ordered Ti2PtSi0.5Ge1.5 in Amm2 by DFT-PBEsol -> formation enthalpy -0.8 eV per atom
Na2TlNbO4 in I-42m, neutral Ne interstitial, 32-atom cell by DFT-r2SCAN -> photon energy at which the absorption coefficient reaches 10 μm⁻¹ 4.095 eV, power reflection coefficient at 589 nm 11.97 %, real refractive index (589 nm) 2.058, Im(ñ) at 589 nm 0.000, real refractive index (193 nm) 2.367, Im(ñ) at 193 nm 1.189
TaTcIrAl intermetallic in F-43m, (110) surface, 10.9 Å film by DFT (LDA) -> work function 4.9 eV
Zr2In intermetallic in P6_3/mmc by optB88-vdW -> formation enthalpy -0.3 eV per atom
Y2Au4ZnGa3 intermetallic in C222, Pd_Au center (site 2 of 3), 1 in 12 by DFT-r2SCAN -> substitution energy -0.5 eV
double perovskite La2ZnIrO6 by r2SCAN+D3(BJ) (remark: doubtful: the gap is so narrow that the bands may be crossed or inverted) -> theoretical Eg 0.1 eV
Hf3GeO8 in P2/m, O_i^0 center, 24-atom cell, from the pure elements by DFT-PBEsol -> E_form 1.1 eV
strontium palladium nickel arsenide Sr2PdNiAs4 in Amm2, (010) surface, 11.1 Å film by vdW-DF3-opt2 (remark: doubtful: it includes the strain energy of another functional's geometry) -> surface energy γ 1.0 J/m²
calcium ruthenium rhodium silicide Ca2RuRh3Si4 in P-4m2, Rh_i^0 center, 30-atom cell, from the pure elements by DFT-PBEsol -> E_form 1.2 eV
Rh2Ni3 intermetallic, (0001) thin film, about 10 Å thick ({111} on the underlying cubic axes), with Cu for the outermost Ni by DFT (LDA) -> magnetization M 0.3 μB/atom
palladium nickel fluoride PdNiF6 in R-3, (11-20) surface, 12.3 Å film by DFT-PBEsol -> ionisation energy 8.1 eV
ordered In0.6Al0.4P0.2As0.8 in Imm2, Se_As center (site 4 of 4), 1 in 20 by DFT-r2SCAN -> unit cell dimension a 4.153 angstrom, unit-cell parameter b 4.186 angstrom, cell parameter along the c axis 29.60 angstrom, mean distance between the dopant and its 4 nearest neighbours 2.719 angstrom, volume change per atom 0.826 %
Pb2CdS3 in Imm2, (100) surface, 8.4 Å film by r2SCAN+rVV10 (remark: doubtful: it includes the strain energy of another functional's geometry) -> surface energy γ 0.4 J/m²
Ga2In8AsP3Sb6 in Pm by PET-MAD-S 1.6 (machine-learned potential) -> incompressibility 50 GPa
indium tin antimonide InSnSb in P6_3mc, (11-20) surface, 4.2 Å film by HISS (remark: doubtful) -> D(E) averaged from about 0.2 eV below to about 0.2 eV above EF 0.289 states/eV per atom
MnPt14Pd intermetallic in P4/mmm, V_Pt^0 center (site 2 of 5), 32-atom cell by DFT-HSE06 (remark: doubtful) -> net μ_spin per cell 21.94 Bohr magnetons
lithium calcium gallium fluoride LiCaGaF6 in P312 by DFT-HSE06 -> theoretical largest eigenvalue gap in the neighborhood of the Fermi level 9.053 eV, theoretical HOMO-LUMO gap 9.053 eV
Nb5Ge2Sb in I4/mcm, neutral H interstitial, 32-atom cell, from the pure elements by DFT (LDA) (remark: doubtful: it includes the strain energy of another functional's geometry) -> E_form -1.0 eV
tantalum niobium molybdenum telluride Ta2NbMoTe8 in Imm2 by rVV10 -> formation enthalpy -0.3 eV per atom
zirconium tin nitride Zr3SnN in Cmcm, (100) surface, 5.1 Å film by r2SCAN+rVV10 -> D(E) averaged from about 0.2 eV below to about 0.2 eV above EF 0.764 states/eV per atom
neodymium nickel germanide NdNi2Ge2 in I4/mmm by PBEsol+SOC -> D(E) averaged from about 0.2 eV below to about 0.2 eV above EF 1.968 states/eV per atom, largest local spin magnetic moment μ_spin 2.969 Bohr magnetons, largest magnitude of the atomic orbital moment μL 2.785 Bohr magnetons
zirconium titanium tantalum nitride ZrTi2TaN4 in P2/m, Pb_Zr center, 1 in 4 by DFT-r2SCAN -> D(E) averaged from about 0.4 eV below to about 0.4 eV above EF 0.403 states/eV per atom
lead tin selenide PbSnSe2 in R-3m, (11-20) surface, 8.5 Å film by HISS -> theoretical Eg 1.4 eV
magnesium rhodium germanide Mg2Rh3Ge2 in R-3m by PET-MAD-S 1.6 (machine-learned potential) (remark: without LO-TO splitting) -> highest-frequency Γ mode without LO–TO splitting 313 cm⁻¹
TiVO4 in I41md, As substituting for O (next to 1 Ti and 2 V), 1 in 24 by DFT-PBEsol (remark: doubtful: the cell isn't fully relaxed) -> substitution energy 6.2 eV
NaLiTa2S4 in P-3m1 by SevenNet-0 (machine-learned potential) -> incompressibility 79 GPa
Al2BN3 in Amm2 by GW (G0W0@r2SCAN) -> theoretical Eg 4.3 eV
ruthenium gallium fluoride RuGaF6 in R-3, F_i^0 center, 32-atom cell by vdW-DF-cx -> net μ_spin per cell 3 Bohr magnetons, largest local spin magnetic moment μ_spin 0.835 Bohr magnetons
CdHg2SeTe2 in Cmc2_1, (100) surface, 13.5 Å film by DFT-HSE06 (remark: doubtful: it includes the strain energy of another functional's geometry) -> surface energy γ 0.1 J/m²
tantalum tungsten molybdenum phosphide TaW2MoP4 in P3m1, Bi_W center (site 1 of 2), 1 in 8 by AM05 (remark: doubtful: it includes the strain energy of another functional's geometry) -> substitution energy 5.4 eV
CuClI in C2/m by rev-vdW-DF2 -> D(E) averaged from about 0.2 eV below to about 0.2 eV above EF 0.471 states/eV per atom
La2Rh4ZnGa3 in P-4m2, Al substituting for Zn, 1 in 4 by DFT-HSE06 -> D(E) averaged from about 0.4 eV below to about 0.4 eV above EF 0.394 states/eV per atom